Simulation summary

Mg$_2$AgZn$_2$Hg (C2/m, No. 12) was studied in HSEsol, where its computed VBM–CBM gap equals 0.00 eV. Within GGA-PBEsol, SrCaNCl (P6$_3$mc, No. 186) is found to have a computed VBM–CBM gap of 2.13 eV. CsSnTeS2 (P1) was studied in HSE06, where its computed VBM–CBM gap equals 1.99 eV. Within r2SCAN+D3(BJ), CdI2-type SiS$_2$ (P-3m1, No. 164) is found to have a computed VBM–CBM gap of 1.73 eV.